Calculated properties

compound & symmetry & case & theory & remark & bulk resistivity at room temperature [μΩ·cm] \\
\hline
ordered Hf$_{1.5}$Ti$_{0.5}$CN & Pmm2 & - & GGA-PBEsol & - & 13 \\
SrAg$_2$Al$_3$ & P6/mmm & - & r2SCAN meta-GGA & - & 11 \\
TiZrInGa & P4mm & - & r2SCAN meta-GGA & - & 20 \\
WCoP & P$\bar{6}$2m & - & GGA-PBEsol & - & 59 \\
LaScSe2 & R3m & on the lattice of YScSe2 & r2SCAN meta-GGA & - & 30 \\
AgCuZn2 & Pmm2 & - & r2SCAN meta-GGA & - & 5 \\
Sc$_3$ZnIn$_3$Si$_2$ & P$\bar{6}$2m & - & GGA-PBEsol & - & 55 \\
TaPtZn$_2$ & P4mm & - & r2SCAN meta-GGA & - & 18 \\
NiGaP & F$\bar{4}$3m & - & r2SCAN meta-GGA & - & 24 \\
ScCu$_4$Al & F$\bar{4}$3m & - & GGA-PBEsol & doubtful & 34 \\
Y$_2$Al$_2$Se & R$\bar{3}$m & fixed Y$_2$Ga$_2$Se cell & GGA-PBEsol & - & 32 \\
LaNi$_4$Zn$_2$ & I4/mmm & - & r2SCAN meta-GGA & - & 29 \\
ordered Ti$_2$CSi$_{0.5}$Sn$_{0.5}$ & P$\bar{6}$m2 & - & GGA-PBEsol & - & 18 \\
ScTi$_2$InC & P4/mmm & - & GGA-PBEsol & - & 38 \\
BaRh$_2$Zn & R$\bar{3}$m & - & GGA-PBEsol & doubtful & 54 \\
Ru2CuNi & P4mm & on the lattice of Ru2PtNi & r2SCAN meta-GGA & - & 19 \\
CaLa2PtAl3Ge2 & Amm2 & - & r2SCAN meta-GGA & - & 130 \\
ScPd$_2$Cu & I4/mmm & - & r2SCAN meta-GGA & - & 7 \\
TiNbMo$_6$ & P4/mmm & - & r2SCAN meta-GGA & - & 6 \\
NbTiGe$_2$ & P2/m & fixed HfTiGe$_2$ cell & GGA-PBEsol & - & 43 \\
Sc$_4$CNO$_2$ & I4/mmm & - & GGA-PBEsol & - & 15 \\
TiMoRu3Co3 & P4mm & - & r2SCAN meta-GGA & - & 32 \\
Zr$_3$In$_2$Al & P4/mmm & - & GGA-PBEsol & - & 20 \\
TaZrMo$_2$P$_4$ & Amm2 & - & GGA-PBEsol & - & 29 \\
Hf4GaAlN2 & P-6m2 & - & GGA-PBEsol & - & 22 \\
Ti$_2$MoCu$_6$ & P6/mmm & - & r2SCAN meta-GGA & - & 21 \\
YRh$_2$Ga$_3$ & P6/mmm & - & GGA-PBEsol & - & 35 \\
KCo$_2$As$_2$ & I4/mmm & - & GGA-PBEsol & - & 24 \\
ordered Nb$_{0.875}$Ta$_{0.125}$ & I4/mmm & - & GGA-PBEsol & - & 19 \\
Ru2Pt & P-62m & - & GGA-PBEsol & - & 23 \\
Ca2NiCu & Amm2 & - & GGA-PBEsol & - & 10 \\
VPdS$_2$ & R$\bar{3}$m & - & r2SCAN meta-GGA & - & 32 \\